| crystal | symmetry | system | functional | remark | result | expt. |
|---|---|---|---|---|---|---|
| NaLaRu2O6 | P4/mmm | - | SevenNet-l3i5 (machine-learned potential) | - | incompressibility 169 GPa | - |
| MoVB2 | I4_1md | - | WC | - | average DOS within approximately ±0.2 eV of the Fermi level 0.439 states/eV per atom | - |
| ZrWMo4N6 | P3m1 | -3% uniaxial strain along [1-100] | r2SCAN | - | a-axis lattice constant 2.827 Å; unit-cell edge length c 17.36 Å; density ρ 10.07 g/cm^3; average nearest-neighbour interatomic distance 2.162 Å; distance from nitrogen to the closest atom in its first coordination shell 2.135 Å; maximum distance from N to its first-shell neighbors 2.299 Å | - |
| MnO2 | Pnnm | +1% uniaxial strain along [001] | PBEsol | - | total magnetic moment per atom 0.0 μB per atom | - |
| ScCrH2 | Pmmm | on the lattice of ScVH2 | PBE | - | total magnetic moment per atom 0.5 μB per atom | - |
| Au2Pb | Fd-3m | - | EAM (force field) | without LO-TO splitting | top zone-centre optical mode 128 cm-1 | - |
| fluorite ZrO2 | - | - | SevenNet-0 (machine-learned potential) | - | incompressibility 226 GPa | ZrO2 (cubic, Fm-3m): bulk modulus 239 GPa (film, nanostructure, nanocrystalline, 5-10 nm grains, stabilizer-free, derived from indentation, nanoindentation) |
| SrLa2SnO6 | P21/c | - | SevenNet-0 (machine-learned potential) | - | formation energy from the elements -2.7 eV/atom | - |
| WMo | Cmmm | -2% biaxial strain in the (001) plane | MACE-MPA-0 (machine-learned potential) | - | average volume per atom 16 Å³ per atom | - |
| CdMn5Se6 | C2/m | - | WC | not the ground state | total magnetic moment per atom 1.9 μB per atom | - |
| Ca3Mn4BiO12 | Pm | - | PBE+U | - | total magnetic moment per atom 0.7 μB per atom | - |
| WMo3N4 | C2/m | - | PBE | - | average DOS within approximately ±0.2 eV of the Fermi level 0.456 states/eV per atom; G_H 226.6 GPa; E_VRH 560.3 GPa; ν_H 0.237; polycrystalline longitudinal sound velocity 7.782 km s⁻¹; polycrystalline transverse sound velocity 4.571 km s⁻¹ | - |
| AlNbO4 | Pbcn | +2.4% biaxial strain in the (001) plane, other dimensions held | PBEsol | - | direction-averaged hole mass m_h (harmonic mean) 1.491 mₑ; strain energy E_s 18.91 meV per atom; average of the two in-plane principal stresses (tension taken as positive) 11.95 GPa | - |
| SiC | P6_3/mmc | - | LDA | - | formation energy from the elements 0.5 eV/atom | SiC (3C, F-43m): formation enthalpy -62.7 kJ/mol (298 K) |
| AgPO2 | P4mm | at 1.5 GPa | PBE | - | average DOS within approximately ±0.2 eV of the Fermi level 0.114 states/eV per atom | - |
| Pb2CdS2Se | P3m1 | - | GW (G0W0@PBE) | - | theoretical band gap 1.1 eV | - |